BiCeK2Se4 (P2/m) was studied in r2SCAN+rVV10, where its net magnetic moment μ equals 0.00 μB/atom.
Within r2SCAN+rVV10, Ra4SbBr4 (C2/m) is found to have a first-neighbor distance r(Ra–Br) of 3.39 Å and a first-neighbor distance r(Ra–Sb) of 3.44 Å.
EuNpO3 (Pnma) was studied in r²SCAN, where its cell volume per atom equals 15.6 Å³/atom.
Cu2PuRb2Se4 (C2/m) was studied in r2SCAN+rVV10, where its cell volume per atom equals 25.8 Å³/atom.
C5H12ClGaO (P2_1/c) was studied in r2SCAN+rVV10, where its theoretical direct band gap equals 5.36 eV.
Within r2SCAN+U, AcFeO6Pt (P312) is found to have an absolute local spin moment on Fe including SOC of 2.84 Bohr magnetons.
La21Mn8C12Bi7 (Fm-3m) was studied in r²SCAN, where its elastic constant C11 equals 105 GPa, its elastic constant C12 equals 29.7 GPa and its elastic constant C44 equals 40.2 GPa.
Within r²SCAN, AcCu2Ni3 (P6/mmm) is found to have a Fermi-level density of states of 0.55 per eV per atom.
C9H4OF4 (P1) was studied in r2SCAN+rVV10, where its B/G equals 2.33, its longitudinal wave velocity equals 3.56 km s⁻¹, its speed of sound (transverse waves) equals 1.86 km s⁻¹, its average sound velocity equals 2.08 km s⁻¹, its Debye temperature T_D equals 285 K and its κ_L,min equals 0.86 W/m-K.
CrNa4O8V3 (C2/m) was studied in r2SCAN+U, where its electron effective mass at 17° from the a axis equals 2.2 m_e, its electron effective mass m_e* along the b direction equals 3.0 m_e and its effective mass of electrons at an angle of 17° to the normal of the ab plane equals 5.2 m_e.
Ag2BaCl6Cs2 (C2/m) was studied in r2SCAN+rVV10 shifted to the HSE06 gap, where its refractive index along the c axis at 589 nm equals 1.70, its refractive index at 589 nm for light polarized along b equals 1.71 and its n(589 nm) for E ⊥ bc equals 1.76.
CaLaNiPd (Amm2) was studied in r²SCAN, where its electric field gradient V_zz at Pd equals -6.53 ×10²¹ V/m², its (V_xx − V_yy)/V_zz at the Pd site equals 0.35, its Pd quadrupolar coupling constant C_Q (absolute value) equals 104 MHz and its highest NQR transition frequency for Pd equals 30.6 MHz.